DFT results

tetragonal CuAl$_{2}$ (copper dialuminide) (space group I4/mcm, no. 140), Cl bound to the Al vacancy
functional: RPBE on rescaled r²SCAN geometries
remark: not checked against measurements
log10 of the vacancy-to-host-atom ratio at which half of the chlorine is trapped at 100 °C: -20.2
log10 of the vacancy-to-host-atom ratio at which half of the chlorine is trapped at 400 °C: -11.6
log10 of the vacancy-to-host-atom ratio at which half of the chlorine is trapped at 800 °C: -7.6

TiN (space group Fm-3m), Cl trapped at a vacancy of N
functional: PBEsol on rescaled r²SCAN geometries
remark: not checked against measurements; the small cell strains the interstitial, raising its energy
log10 of the vacancy-to-host-atom ratio at which half of the chlorine is trapped at 100 °C: -89.9
log10 of the vacancy-to-host-atom ratio at which half of the chlorine is trapped at 400 °C: -49.5
log10 of the vacancy-to-host-atom ratio at which half of the chlorine is trapped at 800 °C: -30.7

cubic Cu (copper) (space group Fm-3m, no. 225), vacancy-trapped chlorine
functional: PBEsol on rescaled r²SCAN geometries
remark: not checked against measurements; the small cell strains the interstitial, raising its energy
log10 of the vacancy-to-host-atom ratio at which half of the chlorine is trapped at 100 °C: -51.3
log10 of the vacancy-to-host-atom ratio at which half of the chlorine is trapped at 400 °C: -29.0
log10 of the vacancy-to-host-atom ratio at which half of the chlorine is trapped at 800 °C: -18.7

cubic Pt (platinum) (space group Fm-3m, no. 225), vacancy-trapped chlorine
functional: PBEsol on rescaled r²SCAN geometries
remark: not checked against measurements; run without spin, though r2SCAN would give the crystal moments; the small cell strains the interstitial, raising its energy
log10 of the vacancy-to-host-atom ratio at which half of the chlorine is trapped at 100 °C: -51.3
log10 of the vacancy-to-host-atom ratio at which half of the chlorine is trapped at 400 °C: -29.1
log10 of the vacancy-to-host-atom ratio at which half of the chlorine is trapped at 800 °C: -18.8

NiSi (space group Pnma), Cl trapped at a vacancy of Si
functional: r2SCAN
remark: not checked against measurements; the small cell strains the interstitial, raising its energy
log10 of the vacancy-to-host-atom ratio at which half of the chlorine is trapped at 100 °C: -53.1
log10 of the vacancy-to-host-atom ratio at which half of the chlorine is trapped at 400 °C: -29.5
log10 of the vacancy-to-host-atom ratio at which half of the chlorine is trapped at 800 °C: -18.5

cubic Ni$_{3}$Al (trinickel aluminide) (space group Pm-3m, no. 221), Cl bound to the Ni vacancy
functional: r²SCAN+rVV10 on rescaled r²SCAN geometries
remark: not checked against measurements; run without spin, though r2SCAN would give the crystal moments; the small cell strains the interstitial, raising its energy
log10 of the vacancy-to-host-atom ratio at which half of the chlorine is trapped at 100 °C: -50.0
log10 of the vacancy-to-host-atom ratio at which half of the chlorine is trapped at 400 °C: -27.8
log10 of the vacancy-to-host-atom ratio at which half of the chlorine is trapped at 800 °C: -17.6

cubic Al$_{3}$Sc (scandium trialuminide) (space group Pm-3m, no. 221), Cl bound to the Al vacancy
functional: r2SCAN
remark: not checked against measurements
log10 of the vacancy-to-host-atom ratio at which half of the chlorine is trapped at 100 °C: -47.0
log10 of the vacancy-to-host-atom ratio at which half of the chlorine is trapped at 400 °C: -26.4
log10 of the vacancy-to-host-atom ratio at which half of the chlorine is trapped at 800 °C: -16.8

cubic NiAl (nickel monoaluminide) (space group Pm-3m, no. 221), Cl bound to the Ni vacancy
functional: RPBE on rescaled r²SCAN geometries
remark: not checked against measurements; the small cell strains the interstitial, raising its energy
log10 of the vacancy-to-host-atom ratio at which half of the chlorine is trapped at 100 °C: -39.8
log10 of the vacancy-to-host-atom ratio at which half of the chlorine is trapped at 400 °C: -22.3
log10 of the vacancy-to-host-atom ratio at which half of the chlorine is trapped at 800 °C: -14.3

cubic ZrN (zirconium nitride) (space group Fm-3m, no. 225), Cl bound to the N vacancy
functional: RPBE on rescaled r²SCAN geometries
remark: not checked against measurements; the small cell strains the interstitial, raising its energy
log10 of the vacancy-to-host-atom ratio at which half of the chlorine is trapped at 100 °C: -69.5
log10 of the vacancy-to-host-atom ratio at which half of the chlorine is trapped at 400 °C: -38.2
log10 of the vacancy-to-host-atom ratio at which half of the chlorine is trapped at 800 °C: -23.8

IrAl (space group Pm-3m), Cl trapped at a vacancy of Al
functional: RPBE on rescaled r²SCAN geometries
remark: not checked against measurements; the real crystal is probably full of vacancies, unlike this ideal one; the small cell strains the interstitial, raising its energy
log10 of the vacancy-to-host-atom ratio at which half of the chlorine is trapped at 100 °C: -52.1
log10 of the vacancy-to-host-atom ratio at which half of the chlorine is trapped at 400 °C: -28.9
log10 of the vacancy-to-host-atom ratio at which half of the chlorine is trapped at 800 °C: -18.2

TaC (space group Fm-3m), Cl trapped at a vacancy of Ta
functional: r2SCAN
remark: not checked against measurements; the small cell strains the interstitial, raising its energy
log10 of the vacancy-to-host-atom ratio at which half of the chlorine is trapped at 100 °C: -60.0
log10 of the vacancy-to-host-atom ratio at which half of the chlorine is trapped at 400 °C: -33.6
log10 of the vacancy-to-host-atom ratio at which half of the chlorine is trapped at 800 °C: -21.3

tetragonal TiAl$_{3}$ (titanium trialuminide) (space group I4/mmm, no. 139), Cl bound to the Ti vacancy
functional: PBEsol on rescaled r²SCAN geometries
remark: not checked against measurements
log10 of the vacancy-to-host-atom ratio at which half of the chlorine is trapped at 100 °C: -44.8
log10 of the vacancy-to-host-atom ratio at which half of the chlorine is trapped at 400 °C: -25.3
log10 of the vacancy-to-host-atom ratio at which half of the chlorine is trapped at 800 °C: -16.3

orthorhombic TiSi$_{2}$ (titanium disilicide) (space group Fddd, no. 70), Cl bound to the Si vacancy
functional: r2SCAN
remark: not checked against measurements
log10 of the vacancy-to-host-atom ratio at which half of the chlorine is trapped at 100 °C: -65.3
log10 of the vacancy-to-host-atom ratio at which half of the chlorine is trapped at 400 °C: -36.3
log10 of the vacancy-to-host-atom ratio at which half of the chlorine is trapped at 800 °C: -22.8

cubic CoAl (cobalt aluminide) (space group Pm-3m, no. 221), Cl bound to the Co vacancy
functional: RPBE on rescaled r²SCAN geometries
remark: not checked against measurements; run without spin, though r2SCAN would give the crystal moments; the small cell strains the interstitial, raising its energy
log10 of the vacancy-to-host-atom ratio at which half of the chlorine is trapped at 100 °C: -48.4
log10 of the vacancy-to-host-atom ratio at which half of the chlorine is trapped at 400 °C: -27.3
log10 of the vacancy-to-host-atom ratio at which half of the chlorine is trapped at 800 °C: -17.5

cubic W (tungsten) (space group Im-3m, no. 229), vacancy-trapped chlorine
functional: RPBE on rescaled r²SCAN geometries
remark: not checked against measurements
log10 of the vacancy-to-host-atom ratio at which half of the chlorine is trapped at 100 °C: -95.7
log10 of the vacancy-to-host-atom ratio at which half of the chlorine is trapped at 400 °C: -53.5
log10 of the vacancy-to-host-atom ratio at which half of the chlorine is trapped at 800 °C: -33.9

cubic RuSi (ruthenium monosilicide) (space group Pm-3m, no. 221), Cl bound to the Ru vacancy
functional: PBEsol on rescaled r²SCAN geometries
remark: not checked against measurements; the small cell strains the interstitial, raising its energy
log10 of the vacancy-to-host-atom ratio at which half of the chlorine is trapped at 100 °C: -66.8
log10 of the vacancy-to-host-atom ratio at which half of the chlorine is trapped at 400 °C: -37.7
log10 of the vacancy-to-host-atom ratio at which half of the chlorine is trapped at 800 °C: -24.2